DFT results

Ta5Nb4Pt (space group P4/mmm), (101) facet, 9.6 Å film | HSE | DOS within ~0.2 eV of E_F 0.722 states/eV per atom
Ti3Co2Au3 (space group P-62m), (10-10) facet, 11.8 Å film | r²SCAN | DOS within ~0.2 eV of E_F 0.858 states/eV per atom
La2AgF8 (space group C2/m), (010) facet, 11.3 Å film | r²SCAN | DOS within ~0.2 eV of E_F 0.436 states/eV per atom
PdNiIn3 (space group P-3m1), (10-10) surface, 15.4 Å film | r²SCAN | DOS within ~0.2 eV of E_F 0.383 states/eV per atom
TaSe2 (space group R-3m), sheet, 1 layer | vdW-DF2 | DOS within ~0.2 eV of E_F 0.704 states/eV per atom
NbRh2Zn (space group I4/mmm) | HISS | DOS within ~0.2 eV of E_F 0.273 states/eV per atom | average electron speed at the Fermi level 7.448 10⁵ m/s
CrB-type YGe (space group Cmcm), (110) facet, 15.8 Å film | HSE | DOS within ~0.2 eV of E_F 0.504 states/eV per atom
YZnSn2, (100) slab, about 9 Å thick | HSE | DOS within ~0.2 eV of E_F 0.376 states/eV per atom